Calculated properties

LiCuNpTe3 (Pmma, #51) was studied in r2SCAN+rVV10, where its magnetization M equals 0.00 Bohr magnetons per atom.